Calculated properties

## GaTa2C, slab cut parallel to the (10-10) plane, slab thickness of about 8 Å, surface indexed in the ordered cell
DFT (PBEsol) results
DOS near E_F (about ±0.2 eV): 0.588 states/eV per atom

## 1T-VTe2 (space group P-3m1), sheet, 1 layer
PBE+D3(BJ) results
DOS near E_F (about ±0.2 eV): 0.629 states/eV per atom
spin polarization around the Fermi energy: -20.46 %
maximum local spin moment: 0.686 μB

## A15 Mo3Ga (space group Pm-3n), Al substituting for Ga, 1 in 8
DFT (r2SCAN) results
DOS near E_F (about ±0.4 eV): 0.421 states/eV per atom

## trigonal NbTaTiC3 (space group P3m1), (11-20) slab, film thickness 6.2 Å
DFT (LDA) results
DOS near E_F (about ±0.2 eV): 0.467 states/eV per atom